Relaxed structures from a DFT study of these cases:
- bis(ethylcyclopentadienyl)ruthenium adsorbed on a full inhibitor layer of octylphosphonic acid (bound by OctPO3H2 + NH2* → PC8H18O3* + NH3; 4.3 per nm²) on amorphous Si3N4 with 4.3 NH2 and 4.3 NH per nm²
- the reaction [C8H17O3P]H* + Ru(EtCp)2 → [C8H17O3P]Ru(EtCp)* + EtCpH (Ru(EtCp)2 = bis(ethylcyclopentadienyl)ruthenium) at a full inhibitor layer of octylphosphonic acid (bound by OctPO3H2 + NH2* → PC8H18O3* + NH3; 4.3 per nm²) on amorphous Si3N4 with 4.3 NH2 and 4.3 NH per nm²
- the reaction N-H* + Ru(EtCp)2 → N-Ru(EtCp)* + EtCpH (Ru(EtCp)2 = bis(ethylcyclopentadienyl)ruthenium) at a full inhibitor layer of octylphosphonic acid (bound by OctPO3H2 + NH2* → PC8H18O3* + NH3; 4.3 per nm²) on amorphous Si3N4 with 4.3 NH2 and 4.3 NH per nm²
- bis(ethylcyclopentadienyl)ruthenium adsorbed on a full inhibitor layer of octylphosphonic acid (bound by OctPO3H2 + NH2* → PC8H18O3* + NH3; 4.3 per nm²), less one molecule per cell, on amorphous Si3N4 with 4.3 NH2 and 4.3 NH per nm²
- the reaction [C8H17O3P]H* + Ru(EtCp)2 → [C8H17O3P]Ru(EtCp)* + EtCpH (Ru(EtCp)2 = bis(ethylcyclopentadienyl)ruthenium) at a full inhibitor layer of octylphosphonic acid (bound by OctPO3H2 + NH2* → PC8H18O3* + NH3; 4.3 per nm²), less one molecule per cell, on amorphous Si3N4 with 4.3 NH2 and 4.3 NH per nm²
- the reaction N-H* + Ru(EtCp)2 → N-Ru(EtCp)* + EtCpH (Ru(EtCp)2 = bis(ethylcyclopentadienyl)ruthenium) at a full inhibitor layer of octylphosphonic acid (bound by OctPO3H2 + NH2* → PC8H18O3* + NH3; 4.3 per nm²), less one molecule per cell, on amorphous Si3N4 with 4.3 NH2 and 4.3 NH per nm²

They can include metastable forms and reference structures, such as a clean host or a free molecule. Learned potentials proposed many of the starting structures, and made any amorphous part.

A slab (C54H126N41O15P5RuSi31), relaxed in r2SCAN+rVV10 with the first 39 atoms held:
273
Lattice="10.7284 0 0 0.5929 10.8538 0 0 0 37.5" pbc="T T F"
H 2.188 4.547 6
H 5.754 2.33 6.18
H 10.494 4.261 6.169
H 3.997 7.335 6.398
H 6.981 8.052 6.418
H 3.483 2.948 6.589
H 6.258 10.457 6.727
H 5.228 4.859 6.786
Si 1.007 4.577 6.898
H 1.956 8.568 7.009
H 10.335 1.802 7.178
N 3.734 6.919 7.282
Si 5.192 1.868 7.478
N 3.711 2.662 7.536
N 8.811 6.255 7.483
H 2.967 10.382 7.474
N 5.474 0.144 7.553
H 8.732 0.884 7.606
H 11.187 8.916 7.608
N 0.959 6.191 7.706
Si 7.428 7.49 7.714
N 8.138 0.096 7.828
Si 4.791 5.75 7.882
Si 2.231 7.385 7.867
N 10.335 8.554 8.019
N 1.193 3.546 8.275
Si 10.277 6.88 8.401
N 3.258 10.443 8.433
Si 10.619 2.415 8.501
N 6.178 6.616 8.522
Si 6.697 0.455 8.707
N 6.376 2.136 8.839
Si 2.889 3.427 8.774
Si 9.291 9.658 8.783
Si 8.696 4.95 8.914
N 7.897 8.588 8.904
N 9.094 3.269 8.985
N 3.942 4.813 9.137
N 2.371 7.853 9.543
Si 2.26 0.794 9.618
N 0.54 1.145 9.56
Si 3.486 9.255 9.622
N 9.795 5.965 9.794
Si 7.481 3.039 9.865
N 7.275 4.749 9.891
N 3.078 2.26 9.998
N 4.98 8.646 10.024
Si 6.637 8.92 10.035
Si 6.418 6.204 10.217
N 7.1 10.531 10.333
N 9.633 10.549 10.307
Si 3.941 5.066 10.833
N 3.39 10.535 10.809
Si 10.499 0.314 10.891
Si 1.977 7.029 11.072
N 7.019 7.601 11.106
N 2.294 5.317 11.228
N 5 6.287 11.21
N 7.749 2.527 11.527
Si 10.016 5.757 11.465
Si 8.411 10.348 11.501
Si 3.659 2.454 11.627
Si 4.713 7.928 11.632
N 0.928 9.713 11.603
N 4.657 3.79 11.672
N 0.391 7.06 11.725
N 10.516 4.138 11.854
N 4.746 1.24 12.14
N 3.02 7.965 12.119
Si 4.383 10.702 12.245
N 10.465 1.385 12.273
Si 9.421 2.791 12.315
Si 1.451 4.264 12.35
Si 10.614 8.567 12.322
N 8.965 8.868 12.331
N 8.734 6.069 12.546
Si 7.913 7.537 12.539
Si 6.424 1.736 12.592
N 2.195 2.709 12.563
H 4.778 4.148 12.635
N 5.234 9.26 12.63
Si 2.186 9.373 12.709
N 7.374 0.363 12.873
Si 1.274 1.4 13.218
H 8.434 5.386 13.236
N 2.905 10.823 13.267
H 5.339 9.112 13.634
O 1.526 5.054 13.817
N 0.893 8.685 13.847
H 7.953 10.772 13.781
O 9.116 3.137 13.868
O 7.09 7.63 13.942
O 6.138 2.461 14.042
O 4.087 5.152 14.018
H 1.111 7.796 14.29
H 0.652 9.384 14.625
O 0.829 1.664 14.777
P 2.818 5.116 14.779
O 7.546 4.617 14.914
O 3.85 1.839 14.995
H 2.931 7.421 15.22
P 5.35 1.797 15.29
P 8.724 3.654 15.307
H 3.146 3.055 15.42
H 10.069 5.635 15.351
O 5.87 0.394 15.483
H 7.204 5.35 15.528
P 6.899 7.903 15.494
O 5.695 8.894 15.555
H 8.488 9.714 15.637
H 5.955 9.918 15.57
H 2.997 0.754 15.711
O 2.654 3.908 15.75
C 2.586 6.562 15.807
O 11.219 10.385 15.848
P 0.848 0.662 16.032
H 10.954 4.234 15.954
C 9.988 4.741 15.981
H 9.213 8.148 16.027
H 1.529 6.7 16.054
O 2.321 0.155 16.172
O 8.477 2.518 16.208
O 6.651 6.618 16.198
C 8.32 8.768 16.159
H 5.38 3.892 16.341
C 5.612 2.879 16.687
H 4.459 6.23 16.816
H 6.667 2.843 16.946
H 0.997 2.69 17.146
C 3.427 6.475 17.084
H 3.778 8.588 17.229
C 0.541 1.734 17.426
C 9.598 5.098 17.426
H 8.604 5.561 17.446
H 10.192 1.894 17.506
H 3.683 2.564 17.618
H 10.638 6.987 17.595
C 8.042 9.028 17.649
H 3.055 5.653 17.705
H 7.059 9.503 17.747
H 8.519 0.03 17.84
C 4.739 2.522 17.893
C 3.416 7.778 17.869
H 9.515 4.169 18
H 0.873 5.583 18.037
C 10.597 6.019 18.114
H 2.387 8.041 18.145
H 4.942 1.492 18.216
H 7.969 8.064 18.166
H 10.068 9.472 18.252
C 9.068 9.912 18.345
H 2.208 0.924 18.52
C 1.184 1.249 18.723
H 4.999 4.513 18.658
H 5.298 7.397 18.829
C 4.997 3.489 19.05
H 0.656 0.372 19.107
H 7.143 3.188 19.12
C 4.281 7.694 19.119
H 4.754 9.784 19.239
H 1.648 3.257 19.317
C 10.273 6.256 19.584
H 9.267 6.686 19.675
C 1.231 2.35 19.777
C 6.293 3.244 19.813
H 4.165 3.436 19.761
H 3.909 6.896 19.777
H 0.592 8.131 19.763
C 8.695 10.087 19.813
C 4.333 9.004 19.888
H 7.7 10.547 19.875
H 0.218 2.614 20.11
H 10.239 5.29 20.104
H 3.311 9.331 20.123
H 9.19 1.056 20.179
H 1.557 6.726 20.176
H 6.24 2.266 20.311
H 6.736 5.283 20.335
C 0.555 7.162 20.278
H 8.595 9.096 20.278
C 9.084 0.06 20.63
H 3.063 1.6 20.56
H 10.669 10.447 20.588
C 6.552 4.331 20.85
C 2.102 1.951 20.956
H 6.149 8.549 20.958
H 5.156 0.131 21.2
H 8.617 3.824 21.2
C 5.142 8.929 21.176
H 2.647 3.98 21.424
H 5.643 4.484 21.447
H 1.658 1.087 21.467
C 7.71 4.025 21.788
C 10.981 7.386 21.752
H 9.992 7.852 21.855
H 4.682 8.198 21.855
C 5.246 10.278 21.873
C 2.37 3.062 21.962
H 1.382 9.209 21.956
H 4.237 10.676 22.021
C 8.659 0.198 22.084
H 7.681 0.695 22.128
H 8.26 6.053 22.229
H 4.377 2.413 22.344
H 7.496 3.097 22.335
H 10.91 6.415 22.258
H 2.271 7.764 22.384
H 1.455 3.301 22.519
C 1.287 8.243 22.469
H 9.094 10.049 22.504
H 9.815 1.951 22.555
C 7.992 5.145 22.783
H 10.613 0.439 22.949
C 3.49 2.696 22.928
C 9.643 0.95 22.968
H 6.937 9.731 23.116
H 10.005 4.483 23.25
C 5.965 10.222 23.209
H 4.134 4.705 23.326
H 7.07 5.38 23.329
H 3.21 1.798 23.493
H 5.546 0.37 23.613
C 9.094 4.792 23.772
C 3.872 3.805 23.895
C 0.934 8.47 23.932
H 5.382 9.664 23.944
H 10.705 8.989 24.022
H 5.912 3.145 24.199
H 5.831 7.515 24.212
C 9.152 1.06 24.406
H 8.79 3.963 24.415
H 9.352 5.638 24.412
H 3.199 7.009 24.408
H 8.19 1.58 24.45
H 3.005 4.079 24.506
H 0.839 7.518 24.463
H 1.693 9.06 24.451
H 9.005 0.069 24.844
C 5.036 3.415 24.797
H 8.127 7.733 24.77
H 9.857 1.604 25.037
C 5.323 7.157 25.093
H 3.496 10.762 25.09
C 3.926 6.89 25.196
H 4.777 2.55 25.414
H 5.321 4.233 25.461
C 8.159 7.971 25.836
H 7.718 8.962 25.965
H 5.411 0.02 26.079
H 9.209 8.014 26.131
C 3.8 10.471 26.084
C 5.939 6.868 26.353
H 7.843 5.945 26.489
C 3.663 6.422 26.519
Ru 4.447 8.453 26.627
C 5.128 10.528 26.608
C 7.402 6.936 26.661
H 2.702 6.129 26.911
H 1.885 9.797 27.028
C 2.948 9.964 27.11
C 4.903 6.411 27.23
H 7.53 7.143 27.728
C 5.109 10.061 27.96
H 5.041 6.099 28.255
C 3.753 9.71 28.264
H 7.189 9.871 28.3
C 6.282 10.038 28.888
H 3.395 9.316 29.203
H 5.8 0.18 29.337
H 6.053 8 29.574
C 6.182 8.998 29.996
H 7.08 9 30.615
H 5.331 9.195 30.65

A slab (C54H126N41O15P5RuSi31), relaxed in r2SCAN+rVV10 with the first 39 atoms held:
273
Lattice="10.7284 0 0 0.5929 10.8538 0 0 0 37.5" pbc="T T F"
H 2.188 4.547 6
H 5.754 2.33 6.18
H 10.494 4.261 6.169
H 3.997 7.335 6.398
H 6.981 8.052 6.418
H 3.483 2.948 6.589
H 6.258 10.457 6.727
H 5.228 4.859 6.786
Si 1.007 4.577 6.898
H 1.956 8.568 7.009
H 10.335 1.802 7.178
N 3.734 6.919 7.282
Si 5.192 1.868 7.478
N 3.711 2.662 7.536
N 8.811 6.255 7.483
H 2.967 10.382 7.474
N 5.474 0.144 7.553
H 8.732 0.884 7.606
H 11.187 8.916 7.608
N 0.959 6.191 7.706
Si 7.428 7.49 7.714
N 8.138 0.096 7.828
Si 4.791 5.75 7.882
Si 2.231 7.385 7.867
N 10.335 8.554 8.019
N 1.193 3.546 8.275
Si 10.277 6.88 8.401
N 3.258 10.443 8.433
Si 10.619 2.415 8.501
N 6.178 6.616 8.522
Si 6.697 0.455 8.707
N 6.376 2.136 8.839
Si 2.889 3.427 8.774
Si 9.291 9.658 8.783
Si 8.696 4.95 8.914
N 7.897 8.588 8.904
N 9.094 3.269 8.985
N 3.942 4.813 9.137
N 2.371 7.853 9.543
Si 2.259 0.794 9.618
N 0.539 1.145 9.56
Si 3.485 9.255 9.622
N 9.796 5.964 9.794
Si 7.482 3.039 9.865
N 7.275 4.749 9.89
N 3.076 2.26 9.999
N 4.98 8.646 10.023
Si 6.636 8.921 10.034
Si 6.418 6.204 10.216
N 7.1 10.531 10.332
N 9.633 10.549 10.307
Si 3.941 5.066 10.833
N 3.388 10.535 10.809
Si 10.499 0.315 10.892
Si 1.977 7.029 11.073
N 7.018 7.601 11.104
N 2.295 5.317 11.229
N 5 6.287 11.21
N 7.75 2.528 11.527
Si 10.017 5.757 11.465
Si 8.41 10.348 11.5
Si 3.657 2.454 11.628
Si 4.714 7.928 11.631
N 0.927 9.714 11.605
N 4.657 3.79 11.672
N 0.392 7.061 11.725
N 10.518 4.14 11.86
N 4.746 1.24 12.137
N 3.021 7.965 12.119
Si 4.383 10.702 12.244
N 10.465 1.386 12.275
Si 9.422 2.792 12.319
Si 10.614 8.568 12.323
N 8.964 8.868 12.331
Si 1.454 4.267 12.355
N 8.734 6.07 12.543
Si 7.913 7.537 12.535
Si 6.423 1.737 12.588
N 2.194 2.711 12.567
H 4.778 4.148 12.636
N 5.234 9.261 12.628
Si 2.187 9.373 12.71
N 7.373 0.364 12.873
Si 1.274 1.4 13.222
H 8.43 5.388 13.233
N 2.906 10.823 13.269
H 5.339 9.113 13.632
O 1.536 5.063 13.82
N 0.894 8.684 13.849
H 7.947 10.77 13.779
O 9.114 3.137 13.872
O 7.087 7.627 13.936
O 6.133 2.465 14.036
O 4.097 5.147 14.024
H 1.113 7.794 14.29
H 0.654 9.382 14.627
O 0.826 1.66 14.78
P 2.827 5.123 14.785
O 7.543 4.627 14.905
O 3.84 1.841 14.986
H 2.957 7.427 15.214
P 5.339 1.8 15.28
P 8.721 3.669 15.306
H 10.069 5.648 15.333
H 3.138 3.063 15.425
O 5.861 0.396 15.473
H 7.196 5.359 15.518
P 6.893 7.907 15.485
O 5.691 8.899 15.54
H 8.487 9.715 15.634
H 5.952 9.927 15.557
H 2.992 0.765 15.72
O 2.654 3.917 15.758
C 2.608 6.575 15.809
H 10.951 4.252 15.947
O 11.223 10.379 15.856
P 0.844 0.664 16.04
C 9.986 4.761 15.971
H 9.205 8.147 16.033
H 1.552 6.723 16.054
O 2.321 0.171 16.192
O 8.473 2.54 16.216
O 6.643 6.622 16.191
C 8.312 8.77 16.155
H 5.375 3.896 16.321
C 5.603 2.883 16.671
H 4.477 6.235 16.824
H 6.659 2.845 16.927
H 0.973 2.7 17.127
C 3.449 6.496 17.088
H 3.824 8.608 17.201
C 0.518 1.747 17.421
C 9.603 5.134 17.415
H 8.614 5.61 17.432
H 10.168 1.907 17.484
H 3.676 2.604 17.621
H 10.676 7.008 17.559
C 8.016 9.029 17.641
H 3.067 5.688 17.721
H 7.038 9.517 17.726
H 8.518 0.014 17.864
C 4.735 2.535 17.882
C 3.452 7.812 17.853
H 9.51 4.212 17.996
H 0.886 5.593 18.016
C 10.618 6.048 18.09
H 2.424 8.091 18.118
H 4.918 1.499 18.195
H 7.921 8.065 18.153
H 10.035 9.438 18.289
C 9.04 9.893 18.361
H 2.167 0.953 18.557
C 1.146 1.3 18.739
H 5.061 4.514 18.652
H 5.327 7.446 18.838
H 7.17 3.089 19.037
C 5.04 3.488 19.038
C 4.307 7.746 19.112
H 0.6 0.45 19.157
H 1.625 3.329 19.233
H 4.802 9.837 19.228
C 10.306 6.313 19.558
H 9.319 6.785 19.647
C 1.199 2.451 19.739
H 0.709 8.142 19.713
C 6.35 3.196 19.759
H 4.226 3.452 19.769
H 3.928 6.958 19.778
C 8.635 10.063 19.82
C 4.344 9.069 19.867
H 7.65 10.549 19.862
H 3.315 9.408 20.048
H 0.186 2.739 20.05
H 10.234 5.354 20.088
H 1.609 6.7 20.142
H 9.174 0.995 20.236
H 6.912 5.217 20.235
C 0.627 7.183 20.24
H 6.269 2.228 20.273
H 8.496 9.071 20.272
H 3.006 1.699 20.579
H 10.595 10.355 20.655
C 9.616 10.852 20.672
C 6.707 4.279 20.768
C 2.062 2.12 20.946
H 8.758 3.678 21.004
H 6.113 8.662 21.039
H 2.68 4.164 21.213
C 5.083 9.005 21.197
H 5.061 0.219 21.322
H 5.838 4.481 21.408
H 1.59 1.326 21.537
C 7.896 3.916 21.642
C 11.071 7.44 21.713
C 2.381 3.312 21.839
H 10.118 7.977 21.813
H 4.608 8.25 21.839
H 1.589 9.187 21.918
C 5.093 10.345 21.923
H 4.067 10.726 21.969
C 8.561 0.14 22.114
H 7.599 0.67 22.136
H 8.51 5.925 22.081
H 7.669 2.992 22.191
H 10.936 6.481 22.226
H 4.365 2.626 22.27
H 2.387 7.681 22.322
H 1.483 3.634 22.378
C 1.44 8.224 22.422
H 8.951 9.998 22.532
H 9.793 1.84 22.583
C 8.284 5.004 22.632
C 3.498 3.008 22.827
H 10.34 4.377 22.875
H 10.495 0.3 23.037
C 9.553 0.861 23.015
H 4.216 5.026 22.991
H 7.426 5.233 23.274
H 6.674 9.862 23.337
C 5.664 10.275 23.329
H 3.19 2.191 23.492
C 9.471 4.607 23.496
C 3.943 4.201 23.662
H 5.11 0.408 23.799
C 1.13 8.454 23.895
H 5.946 3.446 23.965
H 10.919 9.001 24.014
H 5.049 9.629 23.96
H 9.245 3.713 24.081
H 8.822 7.4 24.129
H 9.75 5.396 24.197
H 3.105 4.568 24.265
H 6.169 6.979 24.279
C 9.019 1.028 24.431
H 8.096 1.618 24.43
H 1.026 7.502 24.425
H 1.916 9.028 24.392
C 5.123 3.857 24.56
H 8.775 0.058 24.87
C 8.168 7.757 24.91
C 6.761 7.528 24.996
H 9.735 1.527 25.087
H 5.505 4.728 25.095
H 3.904 7.102 25.056
H 4.846 3.099 25.298
H 7.715 3.866 25.882
C 8.553 8.551 26.032
C 3.942 7.161 26.146
C 6.263 8.186 26.167
H 4.435 9.252 26.237
H 9.553 8.886 26.259
H 4.314 6.205 26.518
H 2.92 7.298 26.501
C 4.838 8.301 26.61
H 10.068 4.909 26.688
C 7.871 4.485 26.751
Ru 7.73 6.665 26.75
C 7.38 8.817 26.8
C 9.115 5.036 27.18
H 5.825 4.624 27.652
C 6.871 4.892 27.685
H 4.816 8.374 27.701
H 7.332 9.411 27.7
C 8.879 5.779 28.377
C 7.486 5.695 28.697
H 9.627 6.313 28.942
H 5.756 6.474 29.633
H 7.539 8.269 29.758
C 6.792 6.245 29.903
C 7.457 7.477 30.503
H 6.738 5.457 30.665
H 8.462 7.25 30.861
H 6.883 7.855 31.35

A slab (C54H126N41O15P5RuSi31), relaxed in r2SCAN+rVV10 with the first 39 atoms held:
273
Lattice="10.7284 0 0 0.5929 10.8538 0 0 0 37.5" pbc="T T F"
H 2.188 4.547 6
H 5.754 2.33 6.18
H 10.494 4.261 6.169
H 3.997 7.335 6.398
H 6.981 8.052 6.418
H 3.483 2.948 6.589
H 6.258 10.457 6.727
H 5.228 4.859 6.786
Si 1.007 4.577 6.898
H 1.956 8.568 7.009
H 10.335 1.802 7.178
N 3.734 6.919 7.282
Si 5.192 1.868 7.478
N 3.711 2.662 7.536
N 8.811 6.255 7.483
H 2.967 10.382 7.474
N 5.474 0.144 7.553
H 8.732 0.884 7.606
H 11.187 8.916 7.608
N 0.959 6.191 7.706
Si 7.428 7.49 7.714
N 8.138 0.096 7.828
Si 4.791 5.75 7.882
Si 2.231 7.385 7.867
N 10.335 8.554 8.019
N 1.193 3.546 8.275
Si 10.277 6.88 8.401
N 3.258 10.443 8.433
Si 10.619 2.415 8.501
N 6.178 6.616 8.522
Si 6.697 0.455 8.707
N 6.376 2.136 8.839
Si 2.889 3.427 8.774
Si 9.291 9.658 8.783
Si 8.696 4.95 8.914
N 7.897 8.588 8.904
N 9.094 3.269 8.985
N 3.942 4.813 9.137
N 2.371 7.853 9.543
Si 2.26 0.793 9.618
N 0.54 1.146 9.561
Si 3.486 9.255 9.622
N 9.795 5.965 9.794
Si 7.481 3.039 9.865
N 7.275 4.749 9.891
N 3.078 2.26 9.998
N 4.98 8.646 10.024
Si 6.637 8.92 10.035
Si 6.418 6.204 10.216
N 7.1 10.531 10.333
N 9.633 10.549 10.307
Si 3.942 5.066 10.832
N 3.39 10.535 10.809
Si 10.499 0.314 10.891
Si 1.977 7.029 11.072
N 7.019 7.601 11.106
N 2.295 5.317 11.227
N 5 6.287 11.21
N 7.749 2.528 11.527
Si 10.016 5.757 11.464
Si 8.41 10.348 11.501
Si 3.659 2.453 11.627
Si 4.713 7.928 11.632
N 0.928 9.713 11.603
N 4.658 3.789 11.671
N 0.392 7.06 11.725
N 10.516 4.138 11.853
N 4.747 1.24 12.141
N 3.02 7.965 12.119
Si 4.383 10.702 12.246
N 10.465 1.385 12.274
Si 9.421 2.792 12.316
Si 1.451 4.263 12.348
Si 10.614 8.568 12.322
N 8.965 8.868 12.331
N 8.734 6.069 12.545
Si 7.913 7.537 12.538
Si 6.424 1.736 12.592
N 2.195 2.709 12.562
H 4.778 4.147 12.634
N 5.234 9.26 12.63
Si 2.187 9.373 12.709
N 7.373 0.363 12.873
Si 1.274 1.401 13.218
H 8.433 5.387 13.235
N 2.905 10.823 13.268
H 5.342 9.113 13.634
O 1.527 5.053 13.816
N 0.893 8.685 13.848
H 7.957 10.773 13.782
O 9.116 3.14 13.87
O 7.09 7.629 13.94
O 6.139 2.463 14.042
O 4.089 5.145 14.016
H 1.111 7.797 14.291
H 0.652 9.385 14.624
O 0.83 1.667 14.777
P 2.819 5.114 14.777
O 7.547 4.622 14.913
O 3.852 1.837 14.997
H 2.938 7.419 15.208
P 5.352 1.801 15.292
P 8.725 3.661 15.308
H 10.07 5.642 15.347
H 3.145 3.056 15.423
O 5.877 0.4 15.491
H 7.205 5.356 15.527
P 6.904 7.908 15.492
O 5.705 8.904 15.552
H 8.5 9.713 15.632
H 5.967 9.931 15.569
H 2.997 0.757 15.715
O 2.653 3.909 15.751
C 2.592 6.564 15.8
O 11.219 10.388 15.847
H 10.955 4.243 15.95
P 0.847 0.666 16.033
C 9.99 4.75 15.978
H 1.536 6.706 16.049
H 9.221 8.144 16.018
O 2.32 0.161 16.177
O 8.478 2.527 16.211
O 6.653 6.624 16.198
C 8.33 8.767 16.153
H 5.377 3.901 16.332
C 5.612 2.89 16.683
H 4.466 6.228 16.806
H 6.667 2.859 16.941
H 0.985 2.699 17.138
C 3.436 6.481 17.075
H 3.8 8.593 17.198
C 0.536 1.742 17.424
C 9.605 5.111 17.425
H 8.613 5.577 17.447
H 10.186 1.896 17.505
H 3.686 2.58 17.624
H 10.654 6.996 17.58
C 8.056 9.025 17.644
H 3.061 5.667 17.704
H 7.073 9.5 17.745
H 8.536 0.025 17.832
C 3.436 7.791 17.847
C 4.744 2.538 17.894
H 9.523 4.184 18.001
H 0.885 5.591 18.022
C 10.612 6.031 18.104
H 2.409 8.062 18.124
H 4.947 1.51 18.22
H 7.983 8.061 18.16
H 10.082 9.466 18.249
C 9.082 9.908 18.339
H 2.21 0.95 18.521
H 5.011 4.533 18.649
C 1.184 1.269 18.723
H 5.32 7.41 18.804
C 5.009 3.51 19.045
H 0.662 0.392 19.114
H 7.154 3.198 19.098
C 4.306 7.716 19.094
H 4.799 9.804 19.189
H 1.637 3.285 19.303
C 10.301 6.28 19.575
H 9.3 6.72 19.672
H 0.645 8.144 19.727
C 1.225 2.378 19.769
C 6.312 3.267 19.799
H 4.183 3.463 19.762
H 3.932 6.929 19.764
C 4.366 9.037 19.846
C 8.706 10.088 19.805
H 7.712 10.552 19.862
H 0.211 2.638 20.102
H 10.263 5.317 20.101
H 1.594 6.731 20.148
H 3.345 9.377 20.067
H 9.214 1.05 20.164
H 6.257 2.294 20.307
H 6.777 5.307 20.295
C 0.598 7.181 20.253
H 8.6 9.099 20.273
C 9.095 0.06 20.623
H 3.06 1.639 20.551
H 10.676 10.437 20.595
C 6.589 4.362 20.822
C 2.1 1.991 20.949
H 6.17 8.587 20.939
C 5.162 8.972 21.141
H 5.189 0.172 21.158
H 8.651 3.833 21.151
H 2.639 4.025 21.403
H 5.688 4.529 21.427
H 1.661 1.129 21.467
C 7.755 4.053 21.748
C 11.04 7.426 21.727
H 10.062 7.916 21.832
H 4.692 8.25 21.823
C 5.259 10.328 21.826
C 2.373 3.108 21.948
H 1.491 9.222 21.897
H 4.25 10.733 21.947
C 8.657 0.215 22.071
H 7.683 0.719 22.101
H 8.343 6.076 22.161
H 10.953 6.464 22.244
H 4.388 2.47 22.304
H 7.537 3.134 22.308
H 2.34 7.761 22.35
C 1.37 8.269 22.427
H 9.817 1.968 22.535
H 1.463 3.343 22.514
H 9.082 10.073 22.502
C 8.066 5.179 22.727
H 10.608 0.458 22.946
C 3.507 2.749 22.9
C 9.639 0.971 22.955
H 6.917 9.788 23.118
H 10.071 4.482 23.174
C 5.944 10.281 23.18
H 4.141 4.762 23.294
H 7.155 5.434 23.282
H 3.239 1.849 23.468
H 5.516 0.432 23.581
C 9.175 4.817 23.705
C 3.898 3.858 23.864
C 1.027 8.531 23.887
H 5.342 9.729 23.904
H 10.814 9.079 23.969
H 5.949 3.214 24.12
H 5.86 7.572 24.159
H 9.46 5.666 24.33
C 9.138 1.094 24.389
H 8.178 1.616 24.422
H 8.862 4.003 24.364
H 0.904 7.59 24.433
H 1.804 9.106 24.396
H 3.041 4.121 24.494
H 3.242 7.054 24.484
H 8.2 7.755 24.597
C 5.084 3.472 24.738
H 8.986 0.106 24.833
H 9.84 1.641 25.021
C 5.398 7.201 25.061
C 4.007 6.93 25.233
H 3.546 10.795 25.186
H 4.846 2.6 25.354
H 5.376 4.286 25.403
C 8.265 8.014 25.657
H 7.814 9.001 25.782
H 9.324 8.078 25.913
H 5.52 0.05 26.013
C 3.913 10.498 26.157
H 7.992 5.994 26.348
C 6.078 6.905 26.286
C 7.553 6.985 26.527
C 3.813 6.454 26.565
Ru 4.601 8.483 26.645
C 5.272 10.557 26.596
H 2.873 6.158 27.005
C 5.088 6.441 27.213
H 2.064 9.807 27.215
C 3.13 9.98 27.232
H 7.728 7.206 27.584
C 5.341 10.081 27.944
H 7.438 9.87 28.144
H 5.278 6.128 28.229
C 4.007 9.723 28.331
C 6.574 10.051 28.792
H 6.133 0.195 29.224
H 3.714 9.316 29.287
H 6.358 8.022 29.508
C 6.538 9.02 29.911
H 7.481 9.007 30.46
H 5.743 9.238 30.626
